Computed values

Q: What does PBE give for ordered TaAs0.5P0.5 (space group Imm2, orthorhombic)?
A: The lattice constant a is 3.378 Å, the lattice constant b is 3.418 Å, the lattice constant c is 11.59 Å, the density is 11.61 g/cm³, the mean distance to the nearest neighbour is 2.559 Å and the shortest distance from P to its first shell of neighbours is 2.530 Å.

Task: estimate the r2SCAN+D3(BJ) result for TaHfS3Te (space group P3m1, trigonal) (at a pressure of 0.5 GPa).
Answer: lattice constant a 3.550 Å, lattice constant c 12.37 Å, density 7.174 g/cm³ and mean distance to the nearest neighbour 2.552 Å

Q: What does PBEsol give for GeSn2N4 (space group P21/m) (+2% uniaxial strain along [001])?
A: The lattice constant a is 8.492 Å, the lattice constant b is 3.300 Å, the lattice constant c is 8.778 Å, the density is 5.699 g/cm³, the mean distance to the nearest neighbour is 1.925 Å and the shortest distance from N to its first shell of neighbours is 1.834 Å.

Q: What does PBEsol give for GaAl3O6 (space group R-3) (+1.5% uniaxial strain along [0001])?
A: The lattice constant a is 4.838 Å, the lattice constant c is 14.12 Å, the density is 4.295 g/cm³, the mean distance to the nearest neighbour is 1.870 Å, the shortest distance from O to its first shell of neighbours is 1.846 Å and the longest distance from O to its first shell of neighbours is 2.015 Å.

Q: What does PBE give for K2NaMnF6 (potassium sodium manganese fluoride) (space group I4/mmm, tetragonal) (+1.2% biaxial strain parallel to (001))?
A: The lattice constant a is 5.949 Å, the lattice constant c is 8.741 Å, the density is 2.900 g/cm³, the mean distance to the nearest neighbour is 2.192 Å, the shortest distance from Na to its first shell of neighbours is 2.243 Å and the longest distance from Na to its first shell of neighbours is 2.312 Å.
As measured, unstrained K2NaMnF6 (tetragonal distorted elpasolite, I4/mmm) has a = 5.778, c = 8.577 Å.

Task: estimate the PBEsol result for Y3InN4 (yttrium indium nitride) (space group R-3m, rhombohedral) (at a pressure of 20 GPa).
Answer: lattice constant a 3.319 Å, lattice constant c 31.66 Å, density 7.217 g/cm³, mean distance to the nearest neighbour 2.319 Å and mean distance from the Y site to its 6 nearest neighbours 2.337 Å

Q: What does PBE+D3(BJ) give for trigonal Se ([11-20] axis strained uniaxially by +0.8%)?
A: The lattice constant a is 4.061 Å, the lattice constant c is 5.127 Å, the density is 5.344 g/cm³, the mean distance to the nearest neighbour is 2.443 Å, the shortest distance from Se to its first shell of neighbours is 2.443 Å and the longest distance from Se to its first shell of neighbours is 2.445 Å.
As measured, unstrained Se (P3121) has a = 4.36, c = 4.95 Å (298 K, crystalline). As measured, unstrained Se (grey, P3121) has a density of 4.8 g/cm³ (298 K).

Task: estimate the PBEsol result for an ultrathin sheet of NbWS4 (niobium tungsten sulfide).
Answer: lattice constant a 3.231 Å, lattice constant b 5.609 Å, mean distance to the nearest neighbour 2.411 Å, height between the outermost atoms 3.132 Å, shortest distance from Nb to its first shell of neighbours 2.437 Å and longest distance from Nb to its first shell of neighbours 2.461 Å